First-principles data

## trigonal MnNiPdO6 [P312, No. 149]
r²SCAN+rVV10+SOC results
largest local spin magnetic moment μ_spin: 2.827 Bohr magnetons
largest orbital moment magnitude on any atom: 0.017 Bohr magnetons

## cubic Mn2CoAl [F-43m, No. 216], (110) in-plane biaxial strain of +3%, no out-of-plane cell relaxation
DFT-r2SCAN results
remark: doubtful: the run may have ended in a false, metastable or unconverged electronic or spin state
largest local spin magnetic moment μ_spin: 3.713 Bohr magnetons

## MgFe2O3 [C2/m], at 4.5 GPa
r²SCAN+rVV10 results
remark: not the ground state
largest local spin magnetic moment μ_spin: 3.475 Bohr magnetons

## V3GaO8 [Cm], -2.4% uniaxial strain along [010]
DFT-HSE06 results
largest local spin magnetic moment μ_spin: 0.782 Bohr magnetons
strain energy: 5.381 meV/atom
axial stress under uniaxial loading (tensile positive): -6.020 GPa